DD-RSH-CAM run on sphalerite (SZn), point defect Au_{Zn} (remark: spin-orbit coupling matters here, and is left out; less sure for a partly filled d or f shell; this method missed its lab check) finished: charge-state transition level (1+/0) referenced to the VBM = 0.62 eV, charge-state transition level (1+/0) under the CBM = 3.47 eV, charge-state transition level (0/1-) referenced to the VBM = 1.40 eV, charge-state transition level (0/1-) under the CBM = 2.69 eV [measured: SZn (phase not stated): defect level above the valence band = 1200 meV (for Au, acceptor)]
r²SCAN run on beta-Ga2O3 in C2/m, Mn on Ga's site, octahedral Ga site, charge +1, 3 unpaired electrons finished: nearest-neighbor Mn–O distance (2 O atoms) = 1.88 Å, longitudinal force constant ΦL(Mn–O) for the 2 O atoms nearest to Mn = 7.9 eV/Å², 3rd shortest Mn–O interatomic distance = 1.89 Å, Mn–O stretching force constant for the 3rd nearest O atom = 7.2 eV/Å², interatomic distance r(Mn–O) to the 4th closest O atom = 1.94 Å, Mn–O stretching force constant for the 4th nearest O atom = 5.2 eV/Å²
transition-state theory on PBEsol run on a single Mn adatom at a close-packed step of Ta(110) (remark: the same calculation in r2SCAN+rVV10 missed its lab check on barriers; functionals disagree on its spin) finished: per-path rate constant for adatom hopping on the terrace at 25 °C = 2e+06 s⁻¹, per-path rate constant for adatom hopping on the terrace at 100 °C = 3.3e+07 s⁻¹, per-path rate constant for adatom hopping on the terrace at 250 °C = 8.2e+08 s⁻¹, per-path rate constant for adatom hopping on the terrace at 400 °C = 4.9e+09 s⁻¹
r²SCAN with semicore states run on amorphous In-Ga oxide (In:Ga = 1:5), Ga atom (bonded to 4 O at 1.82 to 1.92 Å), defect-free, quenched sample 4 (remark: such values missed their lab check; a learned potential made the glass) finished: nuclear quadrupole coupling constant C_Q of ⁷¹Ga = 27.1 MHz
G0W0@ωB97X-D3(BJ)//ωB97X-D3(BJ) run on gaseous Al(iBu)Cl2, name: dichloro(isobutyl)aluminium (remark: not checked against measurements) finished: EB of occupied level 14 (numbered from the HOMO, degenerate levels grouped) = 19.1 eV, EB of occupied level 15 (numbered from the HOMO, degenerate levels grouped) = 22.1 eV, EB of occupied level 16 (numbered from the HOMO, degenerate levels grouped) = 22.8 eV, EB of occupied level 17 (numbered from the HOMO, degenerate levels grouped) = 24.7 eV, EB of occupied level 18 (numbered from the HOMO, degenerate levels grouped) = 25.2 eV, EB of occupied level 19 (numbered from the HOMO, degenerate levels grouped) = 25.6 eV
rev-vdW-DF2 with spin-orbit coupling run on double-layer WSi2N4 with no interlayer rotation and AbBcBbA BcCaCcB stacking order, compressive normal stress of 4 GPa across the layers, letters run bottom to top, capital letters denote anions (remark: not checked against measurements) finished: average electrostatic potential at the top-layer atoms relative to the bottom-layer atoms = 256.3 mV
PBEsol run on W-doped Σ9 (114)[1-10] symmetric tilt grain boundary in fcc Ir, 0.8 solute atoms/nm² (remark: the same calculation in r2SCAN missed its lab check; a lower structure may exist) finished: solute segregation energy from its most stable site in bulk Ir to the most favourable segregation site (negative for exothermic segregation) = -0.46 eV
ωB97M-V//ωB97X-D3(BJ) run on gas-phase ligand-exchange reaction WO(C2H5)F3 + Zn(C2H5)2 → WO(C2H5)2F2 + Zn(C2H5)F finished: κ_Eckart (highest TS, 100 °C) = 1, κ_Eckart (highest TS, 200 °C) = 1, κ_Eckart (highest TS, 300 °C) = 1, κ_Eckart (highest TS, 400 °C) = 1
r²SCAN with semicore states run on amorphous In-Zn-O with In:Zn = 1:5, O atom (bonded to 4 Zn at 1.88 to 1.99 Å), defect-free quenched configuration #5 (remark: such values missed their lab check; a learned potential made the glass) finished: NQCC C_Q for ¹⁷O = -1.59 MHz
PBEsol ΔSCF on r²SCAN+rVV10 geometries run on dehydrated amorphous SiO2 with strained, exposed Si sites and 1.4 free OH/nm², C atom (in C8H11O2Si; bonded to H and 2 C; one of 5 alike) of reacted SiPh(OMe)3 (split into C8H11O2Si (on O) and CH3O (on Si)), surface coverage 0.69 nm⁻² (remark: not checked against measurements; one small patch, and a learned potential made the glass; the surface is metastable, as it has a lower form; other products may be lower) finished: core-level C 1s binding-energy shift (relative to C bonded to H and 2 C in gaseous SiPh(OMe)3, a mean over 5 such atoms) = -0.62 eV
r²SCAN molecular dynamics run on fluorinated α-Al2O3(0001) with 15.3 bridging F per nm², recoil ejection of O from the surface, θ = 25° from the outward normal, φ random over open azimuths, O with 4 O-Al surface bonds sitting 2.07 Å beneath the highest atom, ER = 20.51 eV, 1.37 nm² cell, T = 0 K, one trajectory finished: ΔE_pot(t = 4.08 fs) = 2.59 eV, ΔE_pot(t = 8.01 fs) = 7.79 eV, ΔE_pot(t = 14.11 fs) = 11.65 eV, ΔE_pot(t = 23.73 fs) = 12.83 eV, ΔE_pot(t = 37.56 fs) = 16.10 eV, ΔE_pot(t = 51.92 fs) = 16.03 eV
r²SCAN+rVV10 run on amorphous InGaZnO4 bearing 6.9 OH groups per square nanometer, surface Ga atom (bonded to 3 O, and to N of the adsorbate; 0.9 Å below the adsorbate-free surface's top heavy atom) beside the adsorbed product of the step O-H* + O-W(NtBu)2(NMe2)* → (O)2W(NtBu)2* + HNMe2 (earlier: W(NtBu)2(NMe2)2 binds at O-H and loses NMe2 as HNMe2), surface coverage 0.86 nm⁻² (remark: one small patch, and a learned potential made the glass; the surface is metastable, as it has a lower form; the product may have lower forms) finished: smallest bonded Ga–O distance = 1.85 Å, longest Ga–O bond length = 1.89 Å, Ga(surface)-N(adsorbate) bond distance = 1.90 Å
PBEsol on r²SCAN+rVV10 geometries run on short-circuited Mo(110)/wurtzite Al0.67Sc0.33N(0001)/Mo(110) capacitor, 8 cation planes thick, ordered alloy with zigzag chains of the rarer cation, bcc Mo strained to fit the film, single domain, with 1/3 O added for each outermost cation at its top interface, polarized toward the top interface (remark: not checked against measurements; an interface reacted) finished: normal component of the electric field within the film (negative if directed against the polarisation) = 1.4 MV/cm
r²SCAN with semicore states run on amorphous In-Ga-Zn oxide (In:Ga:Zn = 2:1:2), Zn atom (bonded to 5 O at 1.91 to 2.22 Å), defect-free, quenched sample 6 (remark: such values missed their lab check; a learned potential made the glass) finished: C_Q (e²qQ/h) of ⁶⁷Zn = 29.5 MHz
transition-state theory with Eckart tunneling on PW6B95-D3(BJ)//ωB97X-D3(BJ) run on the gas-phase reaction H2O + SiCl(OSiH3)3 → HCl + Si(OH)(OSiH3)3, second reactant: a molecular model of a chloride; surface modeled: silica (remark: not checked against measurements) finished: log10 of the bimolecular rate constant in cm³/(molecule·s) at 100 °C (high-pressure limit) = -24.6, log10 of the bimolecular rate constant in cm³/(molecule·s) at 200 °C (high-pressure limit) = -22.4, log10 of the bimolecular rate constant in cm³/(molecule·s) at 300 °C (high-pressure limit) = -20.9, log10 of the bimolecular rate constant in cm³/(molecule·s) at 400 °C (high-pressure limit) = -19.9
HSE06 on r²SCAN+rVV10 geometries run on polar orthorhombic (Pca21) HfO2 with Y on 6.25% of the cation sites and Ta on 6.25% of the cation sites, (001) film at -2% biaxial strain, one quasi-random Hf28Y2Ta2O64 cell, uniform polarization reversal with the polar and spacer layers swapping roles (remark: not checked against measurements) finished: ferroelectric switching barrier = 69.2 meV per formula unit